Compound & Space group & System & Functional & Remark & Result \\
\hline
diamond (C) & - & H$_{\mathrm{i}}$–V$_{\mathrm{C}}$ pair, charge -1, spin 1, about C3v symmetry, nucleus: C with 4 C at 1.53 to 1.54 Å, 2.43 Å from the atom with the most spin, mean of 3 alike & PBEsol on HSE06 geometries & - & isotropic ¹³C hyperfine coupling constant 12.7 MHz; dipolar ¹³C hyperfine coupling constant T (A∥ = a$_{iso}$ + 2T) 1.83 MHz; ∫(ρ↑ − ρ↓) dV over the atom's Voronoi cell 0.028 electrons \\
reaction Rh(CH2CHCH2)(CO)2(g) + 3/2 N2H4(g) → Rh(s) + 3 HCN(g) + 2 CO(g) + 4 H2(g) & - & - & rev-vdW-DF2 & this method missed its lab check, putting depositions too far uphill & electronic energy change of the reaction, ΔE 4.62 eV; Gibbs free energy change at 200 °C for gaseous reactants and products each at 1 bar -0.67 eV; Gibbs free energy change at 300 °C for gaseous reactants and products each at 1 bar -1.54 eV; Gibbs free energy change at 400 °C for gaseous reactants and products each at 1 bar -2.41 eV \\
hydroxylated α-Al$_2$O$_3$(0001) surface (15.3 bridging OH nm⁻²) & - & reaction O-H* + HfCl4 → O-HfCl3* + HCl (first ligand exchange), 1.37 nm² supercell & ωB97M-V//r²SCAN+rVV10 & r2SCAN+rVV10 missed its lab check on barriers; other bonds change too & barrier for the back reaction of the adsorbed products 0.85 eV \\
underdense amorphous InGaZnO$_4$ of density 5.24 g/cm³ & - & Ga atom (neighbours O at 1.82, 1.84, 1.87 and 1.89 Å; nearest metal Zn at 3.11 Å), pristine, quenched model 7 & LAK ΔSCF on r²SCAN geometries & not checked against measurements; a learned potential made the glass & Ga 2p core-level binding energy shift relative to the Ga average in the defect-free film 0.07 eV \\
orthorhombic In$_3$Au$_3$Sr & No. 59 & crystal structure from r²SCAN, cell edges a, b, c in order of increasing length & HSE06 hybrid DFT & - & Sharvin conductance per unit area through the (001) plane 0.343 ×10¹⁵ S/m²; Sharvin conductance per unit area through the (100) plane 0.487 ×10¹⁵ S/m²; Sharvin conductance per unit area through the (010) plane 0.404 ×10¹⁵ S/m²; Sharvin conductance per unit area through the (110) plane 0.466 ×10¹⁵ S/m²; Sharvin conductance per unit area through the (101) plane 0.463 ×10¹⁵ S/m²; Sharvin conductance per unit area through the (011) plane 0.380 ×10¹⁵ S/m² \\
gas-phase reaction ScCp3 → ScCp2 + Cp & - & - & RPBE//PBE0-D3(BJ) & not checked against measurements & heat of reaction, ΔH, at 298 K 214.7 kJ mol⁻¹ \\
wurtzite GaN & - & point defect Pt$_{\mathrm{Ga}}$, net magnetization 3 μB (q = 0), 2 μB (q = -1) & HSE06 hybrid DFT & such energies were too low in their lab check & classical (Franck-Condon) emission energy for radiative electron capture at charge 0 0.30 eV; vertical excitation energy from the defect level to the CBM, initial charge state -1 1.48 eV; vertical luminescence energy for valence-band hole capture, initial defect charge -1 1.73 eV; vertical photoionisation energy for hole release from charge state 0 2.91 eV \\
gaseous hexafluoroacetylacetone (enol) (Hhfac) & - & O atom (bonded to C; accepting an H bond from O), isolated molecule & RPBE ΔSCF on r²SCAN+rVV10 geometries & - & O 1s core ionization energy (vacuum-level reference, calibrated using one measured peak) 538.70 eV; shift in O 1s core ionisation energy relative to oxygen attached to 2 H in H$_2$O gas -1.20 eV \\